* AgBaF6 (C2/m): DFT (PBEsol) volume 15 Å³ per atom
* C2PbTa (P3m1): DFT-LDA (remark: doubtful: it includes the strain energy of another functional's geometry) formation energy 0.9 eV per atom
* HfIr2Sc (Fm-3m): PBEsol+SOC density of states within about 0.2 eV of the Fermi level 0.789 states/eV per atom
* PtCoNi2Si8 (R-3m), at 6 GPa: DFT (r2SCAN) calculated band gap 0.0 eV
* B2CoFe (Amm2), under biaxial strain of +3% in the (100) plane: DFT (r2SCAN) calculated band gap 0.0 eV
* GeSi2TaW2 (Amm2), P = 15 GPa: DFT (PBEsol) volume 14 Å³ per atom
* BrRhSe (P3m1), at the lattice parameters of RhTeBr: rev-vdW-DF2 bulk modulus 14 GPa
* MgAgAs-type GePtTi, -0.75% strain applied along the [110] axis: DFT (r2SCAN) volume 17 Å³ per atom
* AlAsHRb (P63mc): HSE06+BSE refractive index at 589 nm with excitons 2.883
* C10H6O6 (C2/c), P = 4.5 GPa: rVV10 calculated smallest direct gap 2.003 eV
* CsO2Y (P63/mmc): RS-DDH calculated smallest direct gap 3.428 eV, median energy of the optical transitions 11.51 eV
* Hf2Se6Ta (C2/m): r²SCAN+D3(BJ) mean distance from the Hf site to its 6 nearest neighbours 2.659 Å